- disordered RuO2 layer on Ru(0001), with 3.8 OH per nm² (a model of ruthenium's native oxide), reaction O-H* + Ti(NMe2)4 → O-Ti(NMe2)3* + HNMe2 (Ti(NMe2)4 = tetrakis(dimethylamido)titanium), 1.57 nm² cell, gas at 10 Pa: transition-state theory on rev-vdW-DF2//r²SCAN+rVV10 (remark: not checked against measurements; its electronic state is in doubt; one patch of a glass that a learned potential made) Arrhenius-form activation energy for release of the gaseous product from the surface at 250 °C 0.75 eV, 250 °C desorption rate constant of the gaseous product, as log10(k/s⁻¹) 11.8
- OH-terminated amorphous HfO2 (6.7 OH nm⁻²), reaction C5H9O2* + H2O → tBuCOOH + OH* at a full inhibitor layer of pivalic acid (bound by tBuCOOH + OH* → C5H9O2* + H2O; 3.3 per nm²), cell footprint 1.19 nm², gas pressure set to 10 Pa: transition-state theory on ωB97M-V//r²SCAN+rVV10 (remark: r2SCAN+rVV10 missed its lab check on layers' densities and losses; one patch of a glass that a learned potential made) Arrhenius-form activation energy for release of the gaseous product from the surface at 250 °C 0.95 eV, 250 °C desorption rate constant of the gaseous product, as log10(k/s⁻¹) 9.7
- Mo(PhEt)2-exposed amorphous SiO2 (4.1 OH·nm⁻²) carrying O-Mo(PhEt)(PhEt·H)* from reaction with O-H*, reaction Mo(PhEt)(PhEt·H)* + H2 → MoH(PhEt)(PhEt·H)* + H* (with that H on an atom that held the fragment, and then MoC16H22 leaves to the gas), cell footprint 1.45 nm², gas pressure set to 10 Pa: transition-state theory on ωB97M-V//r²SCAN+rVV10 (remark: not checked against measurements; one patch of a glass that a learned potential made; the precursor's own reaction is doubtful; the slab has a lower form) Arrhenius-form activation energy for release of the gaseous product from the surface at 250 °C 1.34 eV, 250 °C desorption rate constant of the gaseous product, as log10(k/s⁻¹) 6.9
- bare TiN(100) surface, reaction CHO2* + H2 → HCOOH + H* at a full inhibitor layer of HCOOH (bound by HCOOH → CHO2* + ½ H2; 5.6 per nm²), cell footprint 1.78 nm², gas pressure set to 10 Pa: transition-state theory on r²SCAN+rVV10 (remark: this method missed its lab check on layers' densities and losses) Arrhenius-form activation energy for release of the gaseous product from the surface at 250 °C 1.11 eV, lg(A/s⁻¹), desorption of the gaseous product, T = 250 °C 17.1, 250 °C desorption rate constant of the gaseous product, as log10(k/s⁻¹) 6.4
- hydroxylated monoclinic ZrO2(-111) facet bearing 4.5 bridging OH groups per square nanometer, reaction Ru(cymene)(chd) → Ru(cymene)* + chd (Ru(cymene)(chd) = (1,3-cyclohexadiene)(p-cymene)ruthenium), cell footprint 1.33 nm², gas pressure set to 10 Pa: transition-state theory on HSE06-D3(BJ)//r²SCAN+rVV10 (remark: not checked against measurements; other bonds change too) Arrhenius-form activation energy for release of the gaseous product from the surface at 250 °C 0.66 eV, 250 °C desorption rate constant of the gaseous product, as log10(k/s⁻¹) 9.9
- OH-terminated amorphous Al2O3 (7.2 OH nm⁻²), reaction O-H* + GaCl3 → O-GaCl2* + HCl, cell footprint 1.11 nm², gas pressure set to 10 Pa: transition-state theory on ωB97M-V//r²SCAN+rVV10 (remark: not checked against measurements; one patch of a glass that a learned potential made; other bonds change too; the slab has a lower form) Arrhenius-form activation energy for release of the gaseous product from the surface at 250 °C 0.26 eV, 250 °C desorption rate constant of the gaseous product, as log10(k/s⁻¹) 12.4
- bare tungsten(110), reaction CHO2* + H2 → HCOOH + H* at a full inhibitor layer of HCOOH (bound by HCOOH → CHO2* + ½ H2; 7.4 per nm²), cell footprint 1.48 nm², gas pressure set to 10 Pa: transition-state theory on optB88-vdW//r²SCAN+rVV10 (remark: r2SCAN+rVV10 missed its lab check on layers' densities and losses) Arrhenius-form activation energy for release of the gaseous product from the surface at 250 °C 1.05 eV, 250 °C desorption rate constant of the gaseous product, as log10(k/s⁻¹) 7.2
- amorphous Si3N4 with 4.3 NH2 and 4.3 NH per nm², reaction [C2H3O2]* + MoCp2H2 → H* + [C2H3O2]MoH(C5H5)2 (MoCp2H2 = bis(cyclopentadienyl)dihydridomolybdenum) at a full inhibitor layer of acetic acid (bound by AcOH + NH2* → C2H3O2* + NH3; 4.3 per nm²), less one molecule per cell,, 1.16 nm² cell, gas at 10 Pa: transition-state theory on optB88-vdW//r²SCAN+rVV10 (remark: not checked against measurements; its edge-sharing tetrahedra may be unusually reactive; one patch of a glass that a learned potential made; the slab has a lower form; with estimated vibrations) Arrhenius-form activation energy for release of the gaseous product from the surface at 250 °C 1.28 eV, 250 °C desorption rate constant of the gaseous product, as log10(k/s⁻¹) 7.3
- H-terminated Si(110) (one H per top-layer Si atom), reaction Si-H* + MoOCl4 → Si-MoOCl3* + HCl, cell footprint 1.25 nm², gas pressure set to 10 Pa: transition-state theory on HSE06-D3(BJ)//r²SCAN+rVV10 (remark: not checked against measurements; its electronic state is in doubt) Arrhenius-form activation energy for release of the gaseous product from the surface at 250 °C 0.18 eV, 250 °C desorption rate constant of the gaseous product, as log10(k/s⁻¹) 12.4
- rutile SnO2(110) with 4.7 nm⁻² terminal OH and 4.7 nm⁻² bridging OH, reaction O-H* + MoCl5 → O-MoCl4* + HCl, cell footprint 1.29 nm², gas pressure set to 10 Pa: transition-state theory on rev-vdW-DF2//r²SCAN+rVV10 (remark: not checked against measurements; other bonds change too; sensitive to the slab's thickness) Arrhenius-form activation energy for release of the gaseous product from the surface at 250 °C 0.21 eV, 250 °C desorption rate constant of the gaseous product, as log10(k/s⁻¹) 12.5
- Cu2O(100) with 5.6 bridging OH per nm² (a model of copper's native oxide), carrying the product of O-H* + Ru(EtCp)(dmpd) → O-Ru(EtCp)* + Hdmpd, reaction Ru(EtCp)* + H2 → RuH* + EtCpH, cell footprint 1.43 nm², gas pressure set to 10 Pa: transition-state theory on optB88-vdW//r²SCAN+rVV10 (remark: not checked against measurements; the precursor's own reaction is doubtful) Arrhenius-form activation energy for release of the gaseous product from the surface at 250 °C 2.61 eV, 250 °C desorption rate constant of the gaseous product, as log10(k/s⁻¹) -5.3
- (0001) surface of wurtzite CoO bearing 5.7 bridging OH groups per square nanometre, representing cobalt native oxide, reaction [C4H9O3P]H* + Ru(EtCp)2 → [C4H9O3P]Ru(EtCp)* + EtCpH (Ru(EtCp)2 = bis(ethylcyclopentadienyl)ruthenium) at a full inhibitor layer of butylphosphonic acid (bound by BuPO3H2 → PC4H10O3* + H*; 2.8 per nm²), cell footprint 1.40 nm², gas pressure set to 10 Pa: transition-state theory on optB88-vdW//r²SCAN+rVV10 (remark: not checked against measurements; the separated products may be too high; this method nearly closes the oxide's gap; with estimated vibrations) Arrhenius-form activation energy for release of the gaseous product from the surface at 250 °C 1.63 eV, 250 °C desorption rate constant of the gaseous product, as log10(k/s⁻¹) 3.3